Simulation summary

With r²SCAN on HSE06 geometries, we obtain for interstitial O in beta-Ga2O3 (C2/m) (charge +1, spin 1/2, about C1 symmetry, nucleus: Ga with 6 O at 1.92 to 2.06 Å, 2.94 Å from the atom with the most spin) (remark: the isotropic part lacks core polarization; in a test radical the isotropic part was over 25% off the all-electron value) an A_iso(⁶⁹Ga) of -24.2 MHz and a b(⁶⁹Ga) (axial hf term, A∥ = a + 2b) of 0.19 MHz.

With DD-PBE0 on HSE06 geometries, we obtain for W on In's site next to a vacancy of Ga in InGaZnO4 (P2/m) (Ga and Zn ordered in rows, charge +1, spin 1/2, on the In site with 6 O at a mean 2.19 Å, about C1 symmetry, nucleus: Ga with 5 O at 1.81 to 2.15 Å, 2.15 Å from the atom with the most spin) (remark: not fully relaxed; the isotropic part lacks core polarization) an A_iso(⁶⁹Ga) of -46.6 MHz and a b(⁶⁹Ga) (axial hf term, A∥ = a + 2b) of -0.80 MHz.

Calculations on a H interstitial in cubic GaAs (charge 0, spin 1/2, about C3v symmetry, nucleus: Ga with 1 H at 1.68 Å and 3 As at 2.43 Å, 3.39 Å from the atom with the most spin) with HSE06 hybrid DFT (remark: this charge is never the stable one; the isotropic part lacks core polarization) yield an A_iso(⁶⁹Ga) of 1016 MHz and a b(⁶⁹Ga) (axial hf term, A∥ = a + 2b) of 63.0 MHz.

Calculations on the Ga vacancy in hexagonal GaN (charge -1, spin 1, about Cs symmetry, nucleus: Ga with 4 N at 1.86 to 1.99 Å, 3.32 Å from the atom with the most spin, mean of 2 alike) with PBEsol on HSE06 geometries (remark: the isotropic part lacks core polarization) yield an A_iso(⁶⁹Ga) of -10.5 MHz and a b(⁶⁹Ga) (axial hf term, A∥ = a + 2b) of -0.43 MHz.

With r²SCAN on HSE06 geometries, we obtain for a defect pair of the Ga vacancy and the P vacancy in zinc-blende GaP (F-43m) (charge -1, spin 1/2, about Cs symmetry, nucleus: Ga with 4 P at 2.36 to 2.38 Å, 3.73 Å from the atom with the most spin, mean of 2 alike) (remark: this charge is never the stable one; the isotropic part lacks core polarization; in a test radical the isotropic part was over 25% off the all-electron value) an A_iso(⁶⁹Ga) of 40.4 MHz and a b(⁶⁹Ga) (axial hf term, A∥ = a + 2b) of 2.18 MHz.

Calculations on a defect pair of B at a substitutional site and Ga at a substitutional site in diamond cubic Si (Fd-3m) (charge -1, spin 1/2, about C3v symmetry, nucleus: Ga with 1 B at 2.32 Å and 3 Si at 2.42 to 2.43 Å, part of the defect, 2.32 Å from the atom with the most spin) with DD-PBE0 on HSE06 geometries (remark: probably depends on the cell's size; the isotropic part lacks core polarization) yield an A_iso(⁶⁹Ga) of 3.29 MHz and a b(⁶⁹Ga) (axial hf term, A∥ = a + 2b) of 34.6 MHz.

Calculations on Ga on Al's site in α-Al2O3 (R-3c) (charge -1, spin 1/2, about C3 symmetry, nucleus: Ga with 6 O at 2.00 to 2.26 Å, part of the defect and with the most spin) with HSE06 hybrid DFT (remark: this charge is never the stable one; the isotropic part lacks core polarization) yield an A_iso(⁶⁹Ga) of 9066 MHz and a b(⁶⁹Ga) (axial hf term, A∥ = a + 2b) of 4.59 MHz.